DFT results

With vdW-DF3-opt1, we obtain for hexagonal RhB [P63/mmc] a volume per atom of 10.1 Å³ per atom. With DFT-r2SCAN, we obtain for tetragonal Ta2Tl [I4/mmm] a volume per atom of 19.5 Å³ per atom. With DFT-HSE06, we obtain for rhombohedral BaLa2SnO6 [R3] (ε_[0001] = -3%, uniaxial) a computed smallest valence-to-conduction band gap at the same k-point of 5.133 eV. With DFT-HSE06, we obtain for rhombohedral MgCN2 [R-3m] (+2.25% (0001) biaxial strain) an out-of-plane strain normal to (0001) of -0.670 %. Calculations on Zr3Ti3Ge2As [P-62m] (+1% biaxial strain in the (0001) plane) with HISS yield a computed E_gap of 0.00 eV. With PET-OMAD-S (machine-learned potential), we obtain for orthorhombic SrGa2Se2Te2 [Cccm] a softest optical mode frequency at q = 0 (negative if unstable) of 36.28 1/cm, a κl,avg (300 K) of 1.249 W m⁻¹ K⁻¹ and an average κL at 300 K (isotopically pure) of 1.263 W m⁻¹ K⁻¹. Calculations on Hf2MoSiC4 [P3m1] (+2.25% uniaxial strain along [1-100]) with PBEsol+DMFT yield a computed E_gap of 0.00 eV. With DFT-r2SCAN, we obtain for orthorhombic Zr2NiSi2 [Immm] (remark: without LO-TO splitting) an ω_max(Γ) of 387 1/cm. With rVV10, we obtain for NiAsTe [P3m1] a crystal density of 6.874 g/cm^3, a mean nearest-neighbour (NN) spacing of 2.489 Å, a cell length a of 3.808 Å, a unit-cell edge length c of 5.024 Å and an average distance from the As site to its 3 nearest neighbors of 2.442 Å. Calculations on tetragonal LiCd2GaTe4 [I-42m] (at 3 gigapascals) with DFT-r2SCAN yield a volume per atom of 30.3 Å³ per atom. With DFT-PBEsol, we obtain for orthorhombic Sc2TiNb3Mo3Ga3 [Cmm2] (remark: doubtful: it relaxed to a cell whose proportions differ from the given one's by over 8%) an isotropic aggregate VP of 5.407 km s⁻¹, an aggregate shear-wave velocity VS of 2.727 km s⁻¹ and an elastic-constant Debye temperature TD of 357.1 K. Calculations on NbPd2Al [P4/mmm] with PET-OMAD-S (machine-learned potential) yield a volume per atom of 14.9 Å³ per atom. Calculations on orthorhombic Ag2O3 [Fdd2] (-2% (100) biaxial strain) with DFT-HSE06 (remark: without LO-TO splitting) yield an ω_max(Γ) of 625 1/cm. With DFT-r2SCAN, we obtain for CaCrMnP2 [I-4m2] (-1.5% biaxial strain in the (100) plane) (remark: doubtful; without LO-TO splitting) an ω_max(Γ) of 392 1/cm. With BLYP, we obtain for rhombohedral PtNi2Si4 [R-3m] a near-Fermi-level density of states (DOS, window half-width ≈ 0.2 eV) of 0.307 states/eV per atom. Calculations on TaNbV3 [Cm] (at 12 GPa) with HSE12s yield a volume per atom of 14.3 Å³ per atom.